{"compound": "α-cristobalite O2Si", "space_group": "No. 92", "method": "PBE+D3(BJ)", "calculated band gap E_g [eV]": 6.19, "measured": "O2Si (phase not stated): band gap = 9.0 eV (300 K)"}
{"compound": "SnGeSi", "space_group": "Pm", "method": "HSEsol", "remark": "doubtful: the step to a band edge, which was taken from another method's bands, may not hold here", "calculated band gap E_g [eV]": 0.23}
{"compound": "ordered Hf0.25Ti0.75O2", "space_group": "No. 6", "method": "SCAN", "calculated band gap E_g [eV]": 3.40}
{"compound": "NbSe4Sn", "space_group": "No. 164", "method": "PBE+D3(BJ)", "calculated band gap E_g [eV]": 0.00}
{"compound": "AgInO", "space_group": "No. 67", "system": "pressurized to 9 GPa", "method": "PBE", "calculated band gap E_g [eV]": 0.00}
{"compound": "AuGeLu", "space_group": "No. 186", "system": "+1.5% uniaxial deformation along [11-20]", "method": "PBE", "calculated band gap E_g [eV]": 0.00}
{"compound": "Te2W", "system": "nanosheet", "method": "PBEsol", "calculated band gap E_g [eV]": 1.03}
{"compound": "ordered Si0.5Sn0.5", "space_group": "No. 221", "system": "pressurized to 2 GPa", "method": "r2SCAN", "calculated band gap E_g [eV]": 0.00}
{"compound": "Cd3MgS2Se2", "space_group": "No. 8", "system": "(001) biaxial strain, ε = -1%", "method": "PW91", "calculated band gap E_g [eV]": 1.06}
{"compound": "cubic AlLaO3", "system": "-1.5% uniaxial deformation along [111]", "method": "TPSS", "calculated band gap E_g [eV]": 3.45, "measured": "unstrained AlLaO3 (amorphous): band gap = 5.6 eV"}
{"compound": "MoSTe", "space_group": "R3m", "system": "+2.4% biaxial strain in the (0001) plane", "method": "HSE06@PBE", "calculated band gap E_g [eV]": 0.69}
{"compound": "ordered MoSe0.75S1.25", "space_group": "No. 8", "system": "(100) biaxial strain, ε = -1.2%", "method": "PBE+D3(BJ)", "calculated band gap E_g [eV]": 0.76}
{"compound": "O4TaY", "space_group": "No. 119", "system": "lattice parameters set to ScTaO4 values", "method": "PBE0", "calculated band gap E_g [eV]": 4.88, "measured": "unstrained O4TaY (phase not stated): optical gap = 5.0 eV (luminescence excitation spectrum)"}
{"compound": "In2GaAlN4", "space_group": "Pm", "method": "PBE0@PBE", "calculated band gap E_g [eV]": 2.51}
{"compound": "BN", "space_group": "P63/mmc", "system": "+0.5% biaxial strain in the (0001) plane", "method": "non-SCC DFTB+LJ (tight binding)", "calculated band gap E_g [eV]": 3.47, "measured": "unstrained BN (hexagonal, P63/mmc): band gap = 6.4 eV (approximate)"}
{"compound": "Mo2STe3", "space_group": "Imm2", "system": "+1% biaxial strain in the (010) plane", "method": "HSE06", "calculated band gap E_g [eV]": 0.79}